binary-encounter-Bethe (BEB) theory on Hartree-Fock orbitals with an ωB97M-V threshold run on gaseous GaH2(NH2), name: amidodihydridogallium (remark: not checked against measurements) finished: total electron-impact ionization cross section Q_ion(10 eV) = 0.0226 Å², total electron-impact ionization cross section Q_ion(12 eV) = 0.319 Å², total electron-impact ionization cross section Q_ion(15 eV) = 1.14 Å², total electron-impact ionization cross section Q_ion(20 eV) = 2.55 Å², total electron-impact ionization cross section Q_ion(30 eV) = 4.48 Å², total electron-impact ionization cross section Q_ion(50 eV) = 6.04 Å²